reaction Rh(hfac)(CO)2* → Rh(CF3C(O)CC(CF3)O)(CO)2* + H* on Rh(211) precovered with 1.1 hfac per nm², 1.78 nm² cell, hfac: hexafluoroacetylacetonate; r2SCAN+rVV10//rev-vdW-DF2 (remark: the same calculation in rev-vdW-DF2 missed its lab check on clean surfaces' barriers; a lower path, on which other bonds change too, may exist; the slab's lower magnetic state isn't used); energy barrier for the surface reaction from the adsorbed initial state: 1.85 eV; transition-state level on the energy profile, with the gas-phase reactant as zero: -2.49 eV
dissociation step *Al(CH3)3 → *Al(CH3)2 + *CH3 on Cl/Mo(321) with 7.2 Cl atoms per nm² already on the surface, lateral cell area: 1.11 nm²; RPBE//rev-vdW-DF2 (remark: an adsorbed state may be short-lived; the layer rearranges into a higher form than its reference, and a lower one may exist; the reactant is unbound in this method, so this means little); energy barrier for the surface reaction from the adsorbed initial state: 0.05 eV
CH3CH(CH3)OH(ads) → CH3CH(CH2)OH(ads) + H(ads) on Ru(0001) with 0.6 nm⁻² of preadsorbed para-cymene, 1.59 nm² cell, cymene: p-cymene; r2SCAN+rVV10//rev-vdW-DF2 (remark: the same calculation in rev-vdW-DF2 missed its lab check on clean surfaces' barriers); energy barrier for the surface reaction from the adsorbed initial state: 0.67 eV
CH3OH(ads) → CH3O(ads) + H(ads) on acetylacetonate-covered Ir(211) (1.6 ligands/nm²), 1.82 nm² cell, acac: acetylacetonate; RPBE//rev-vdW-DF2 (remark: the layer has a lower arrangement that the search missed; the barrier may be too high, as the path starts above the reactants' lowest state; the search may have missed a lower arrangement of the layer); energy barrier for the surface reaction from the adsorbed initial state: 0.58 eV; reverse barrier referenced to the products adsorbed separately: 1.14 eV